Crystal  Space group  Case  Theory  Density of states N(E) averaged over approximately EF ± 0.2 eV [states/eV per atom]
InGaSbP3  P3m1  on the lattice of InGaAlP3  LAK  0.473